Compound	Case	Functional	Remark	Reaction energy without zero-point or thermal corrections [eV]	Reaction Gibbs energy at 200 °C with all gaseous species at partial pressures of 1 bar [eV]	Reaction Gibbs energy at 300 °C with all gaseous species at partial pressures of 1 bar [eV]	Reaction Gibbs energy at 400 °C with all gaseous species at partial pressures of 1 bar [eV]
reaction Ru(C2H5)Cp(CO)2(g) + 71/8 O2(g) → Ru(s) + 9 CO2(g) + 13/4 H2(g) + 7/4 H2O(g)	-	optB88-vdW//rev-vdW-DF2	this method missed its lab check, putting depositions too far uphill	-36.44	-38.85	-39.28	-39.73
reaction Ni(tmeda)Cl2(g) + CH3CH(CH3)OH(g) → Ni(s) + tmeda(g) + CH3C(CH3)O(g) + 2 HCl(g)	tmeda: tetramethylethylenediamine	rev-vdW-DF2	this method missed its lab check, putting depositions too far uphill	1.38	-0.55	-0.88	-1.22
CoH(PF<sub>3</sub>)<sub>4</sub>(g) + 2 SiH<sub>3</sub>N(CH<sub>3</sub>)<sub>2</sub>(g) = CoSi<sub>2</sub>(s) + 2 HN(CH<sub>3</sub>)<sub>2</sub>(g) + 4 PF<sub>3</sub>(g) + (5/2) H<sub>2</sub>(g)	-	r2SCAN+rVV10//rev-vdW-DF2	this method missed its lab check, putting depositions too far uphill	1.74	-2.11	-2.86	-3.60
reaction of gaseous MoI<sub>4</sub> with 12 SiH<sub>2</sub>Cl<sub>2</sub>(g) to give solid MoSi<sub>2</sub>, 8 SiHCl<sub>3</sub>(g), 2 SiI<sub>2</sub>(g) and 8 H<sub>2</sub>(g)	-	optB88-vdW//rev-vdW-DF2	this method missed its lab check, putting depositions too far uphill	-0.58	-3.12	-3.57	-4.03